Simulation summary

crystal & symmetry & functional & remark & hole mass (harmonic mean over directions) [m_e] \\
\hline
Ba3La4O9 & R3 & r2SCAN & doubtful & 2.256 \\